Calculated properties

According to optPBE-vdW, La2C2N4ClF in Pm (remark: doubtful: the cell and its end members may not have kept one structure) has an energy of mixing from LaCN2F and LaCN2Cl in the P21/m structure of 38.23 meV/atom.